When Li8I7Cl in Fm-3m is calculated with GGA-PBE (remark: doubtful: it includes the strain energy of another functional's geometry), the energy of mixing from LiCl and LiI in the Fm-3m structure is 24.04 meV/atom.